Computed values

corundum (Al₂O₃), substitutional Ce impurity at the Al site, direction-averaged, q = +1, n_def = 1e20 cm⁻³, carrier-phonon scattering not included by HSE06 (partly with r2SCAN force constants) + T-matrix and Boltzmann transport (remark: the same calculation in r2SCAN missed its lab check on dopants that give free carriers; the defect's scattering is probably a little low; may not be converged in the phonon mesh) => phonon thermal conductivity at 300 K with mean free paths limited to 20 nm by boundary scattering 10.2 W/m-K, phonon thermal conductivity at 300 K with mean free paths limited to 100 nm by boundary scattering 15.0 W/m-K, phonon thermal conductivity at 300 K with mean free paths limited to 1000 nm by boundary scattering 20.4 W/m-K
3C-SiC (F-43m), Be on C's site, neutral, 2 unpaired electrons, 1e20 defects/cm³ by PBEsol (partly with r2SCAN force constants) + T-matrix and Boltzmann transport (remark: the same calculation in r2SCAN missed its lab check; leaves out scattering by the defect's spin or reorientation; may not be converged in the phonon mesh; from a small supercell, whose images affect the defect strongly) => phonon thermal conductivity at 300 K with the defect's mass mismatch but unchanged force constants 480 W/m-K, κ_L (300 K, defect IFC perturbation only) 139 W/m-K
diamond (C), I substitutional, charge state +1, free-carrier scattering neglected, defect concentration 1 × 10²⁰ cm⁻³ by r2SCAN + T-matrix and Boltzmann transport (remark: this method missed its lab check on dopants that give free carriers) => phonon thermal conductivity at 300 K with the defect's mass mismatch but unchanged force constants 520 W/m-K, κ_L (300 K, defect IFC perturbation only) 493 W/m-K
c-BN, Mg at an interstitial site, charge state +2, free-carrier scattering neglected, defect concentration 1 × 10²⁰ cm⁻³ by PBEsol (partly with r2SCAN force constants) + T-matrix and Boltzmann transport (remark: the same calculation in r2SCAN missed its lab check on dopants that give free carriers; the defect's scattering is probably a little low; from a small supercell, whose images affect the defect strongly) => phonon thermal conductivity at 300 K with mean free paths limited to 20 nm by boundary scattering 49.6 W/m-K, phonon thermal conductivity at 300 K with mean free paths limited to 100 nm by boundary scattering 103 W/m-K, phonon thermal conductivity at 300 K with mean free paths limited to 1000 nm by boundary scattering 169 W/m-K